First-principles data

| compound | space group | method | shear modulus [GPa] | Young's modulus [GPa] |
|---|---|---|---|---|
| Ra2Ba2O(O2)3 | P4/nmm | r2SCAN+rVV10 | 38 | 97 |
| Zr5C3S2 | R-3m | r2SCAN | 126 | 308 |